Within PBEsol ΔSCF on r2SCAN+rVV10 geometries, a surface Hf atom (bonded to 6 O, and to Cl of the adsorbate; 1.9 Å below the adsorbate-free surface's top heavy atom) beside intact adsorbed HCl on hydroxylated monoclinic HfO$_2$ (-111) facet with 2.3 terminal OH and 2.3 μ-OH groups per nm² (surface coverage 0.76 nm⁻²) (remark: its lab check passed, but had no case like this; at best metastable, as a reacted form is lower; less sure for a transition metal in a compound) is found to have a core-level Hf 4f7/2 binding-energy shift (relative to the substrate's own line) of 0.21 eV.